Calculated properties

According to r²SCAN+rVV10, La4YTe5 [#87] has a L* of 52, a redness (a*) of 13, a CIELAB b* (+ yellow, − blue) of 16 and a chroma (C*ab) of 21. According to DFT (r2SCAN), MoFeRuZn [#216] has a L* of 81, a redness (a*) of -2, a CIELAB b* (+ yellow, − blue) of -2 and a chroma (C*ab) of 2. According to DFT (r2SCAN), W2Mo [#69] has a L* of 80, a redness (a*) of -1, a CIELAB b* (+ yellow, − blue) of 2 and a chroma (C*ab) of 3. At the DFT (r2SCAN) level, BaMg2Ag2 [I4/mmm] shows a L* of 88, a redness (a*) of 1, a CIELAB b* (+ yellow, − blue) of 0.00 and a chroma (C*ab) of 1. At the DFT (r2SCAN) level, CaMgAg2 [#166] shows a L* of 92, a redness (a*) of -3, a CIELAB b* (+ yellow, − blue) of 6 and a chroma (C*ab) of 7. At the DFT (r2SCAN) level, Y4ZnN2S [#187] shows a L* of 60, a redness (a*) of 0.00, a CIELAB b* (+ yellow, − blue) of 3 and a chroma (C*ab) of 3. According to DFT (r2SCAN), Au5Ga [#65] has a L* of 84, a redness (a*) of 3, a CIELAB b* (+ yellow, − blue) of 8 and a chroma (C*ab) of 9. According to DFT (r2SCAN), Ba2Au5Zn5 [Pmmm] has a L* of 88, a redness (a*) of -1, a CIELAB b* (+ yellow, − blue) of 7 and a chroma (C*ab) of 7. According to DFT (r2SCAN), SrMgIn2 [#123] has a L* of 82, a redness (a*) of 7, a CIELAB b* (+ yellow, − blue) of -1 and a chroma (C*ab) of 8. At the DFT (r2SCAN) level, VFeNiPt [#119] shows a L* of 83, a redness (a*) of 0.00, a CIELAB b* (+ yellow, − blue) of -1 and a chroma (C*ab) of 1. At the DFT (r2SCAN) level, MnP-type molybdenum monoarsenide shows a L* of 73, a redness (a*) of 5, a CIELAB b* (+ yellow, − blue) of -3 and a chroma (C*ab) of 6. According to DFT (r2SCAN), YCu11Zn [#12] has a L* of 83, a redness (a*) of 4, a CIELAB b* (+ yellow, − blue) of 4 and a chroma (C*ab) of 6. At the DFT (r2SCAN) level, WSi [#198] shows a L* of 67, a redness (a*) of 4, a CIELAB b* (+ yellow, − blue) of -8 and a chroma (C*ab) of 9. At the DFT (r2SCAN) level, Zr2Ni14Si3 [R-3m] shows a L* of 83, a redness (a*) of 0.00, a CIELAB b* (+ yellow, − blue) of 4 and a chroma (C*ab) of 4. At the DFT (r2SCAN) level, Fe4IrGa [#123] shows a L* of 79, a redness (a*) of 2, a CIELAB b* (+ yellow, − blue) of 1 and a chroma (C*ab) of 2. According to DFT (r2SCAN), CaMgZn [#189] has a L* of 86, a redness (a*) of -1, a CIELAB b* (+ yellow, − blue) of -3 and a chroma (C*ab) of 3. According to DFT (r2SCAN), LaAu2Ge [P63/mmc] has a L* of 75, a redness (a*) of 0.00, a CIELAB b* (+ yellow, − blue) of 1 and a chroma (C*ab) of 1. According to DFT (r2SCAN), Rh3Zn7 [C2/m] has a L* of 75, a redness (a*) of 1, a CIELAB b* (+ yellow, − blue) of 8 and a chroma (C*ab) of 8. At the r²SCAN+rVV10 level, antiperovskite Pr3InN [Pm-3m] shows a L* of 80, a redness (a*) of 1, a CIELAB b* (+ yellow, − blue) of 6 and a chroma (C*ab) of 6. At the DFT (r2SCAN) level, Y6AlS5 [C2/m] shows a L* of 68, a redness (a*) of 1, a CIELAB b* (+ yellow, − blue) of 5 and a chroma (C*ab) of 5. At the DFT (r2SCAN) level, MgIrZnSi [P-6m2] shows a L* of 74, a redness (a*) of -2, a CIELAB b* (+ yellow, − blue) of 3 and a chroma (C*ab) of 4. At the DFT (r2SCAN) level, Hf3Pt2Si3 [#63] shows a L* of 74, a redness (a*) of 1, a CIELAB b* (+ yellow, − blue) of 1 and a chroma (C*ab) of 2. At the DFT (r2SCAN) level, Y3Ga4Si2 [#12] shows a L* of 81, a redness (a*) of -1, a CIELAB b* (+ yellow, − blue) of 8 and a chroma (C*ab) of 8. According to DFT (r2SCAN), Zr4N5 [#87] has a L* of 58, a redness (a*) of -6, a CIELAB b* (+ yellow, − blue) of -11 and a chroma (C*ab) of 12.